Computed values

Calculations on the (010) ZrMoGe surface (Pnma) (t_film = 5.3 Å) with HSE06 (remark: doubtful: it includes the strain energy of another functional's geometry) yield a surface energy per unit area of 2.56 J m⁻². Calculations on the (100) Sr₂CuO₂ClBr surface (I4mm) (t_film = 5.9 Å) with r2SCAN yield a surface energy per unit area of 1.02 J m⁻².